Simulation summary

formula; system; functional; remark; core-level Sb 3d5/2 binding-energy shift (relative to Sb bonded to 3 O in gaseous Sb(OEt)3) [eV]
Si3N4(0001) (β phase, NH2: 6.0 nm⁻², NH: 6.0 nm⁻²); "Sb atom (in C4H10O2Sb; bonded to 2 O, and to N of the surface) of the adsorbed product of the step N-H* + Sb(OEt)3 → N-Sb(OEt)2* + EtOH, at a coverage of 0.67/nm²"; HSE06 ΔSCF on r2SCAN+rVV10 geometries; "not checked against measurements; the product may have lower forms; less sure, as electrons probably drifted into a level that the hole pulls down"; -1.86